Crystal & Symmetry & Theory & Density ρ [g/cm³] & Decomposition energy ΔEd (compound minus competing phases) [meV/atom] & Atomization energy per atom [eV per atom] \\
\hline
Na4LiF5 & Immm, No. 71 & r2SCAN & 2.83 & 31 & 3.99 \\